Computed values

Formula	Space group	Theory	Remark	Result
orthorhombic Rb2PbO3	Cmc21, #36	r2SCAN	-	effective mass of holes in the c direction 3.6 m₀; hole effective mass along [100] 36 m₀; effective mass of holes in the b direction 43 m₀
cubic ScNi4Ir	F-43m, #216	r2SCAN	metallic, and in good metals electrons carry most of the heat	Pugh's ratio B/G 2.07; compressional wave velocity 5.65 km/s; shear wave velocity 3.06 km/s; mean sound speed 3.41 km/s; characteristic Debye temperature Θ 439 K; minimum lattice thermal conductivity 1.2 W m⁻¹ K⁻¹
rhombohedral K6PbF8	R-3, #148	r2SCAN shifted to the HSE06 gap with spin–orbit coupling	-	refractive index in the long-wavelength limit 1.50; clamped-ion dielectric permittivity ε(∞) 2.25; refractive index at a wavelength of 589 nm 1.52; Δn(λ → ∞) 0.002; birefringence at a wavelength of 589 nm 0.002; Abbe value 45
monoclinic SrCuCoF6	C2, #5	r2SCAN+U	-	enthalpy of formation -2.79 eV atom⁻¹